GGA-PBE gives a nanosheet of SnSeTe (at the lattice parameters of MoSeTe) an average nearest-neighbor distance of 2.990 Å, a height difference Δz between the highest and lowest atoms of 5.098 Å and a Sn-site bond length averaged over the 6 nearest neighbours of 3.101 Å.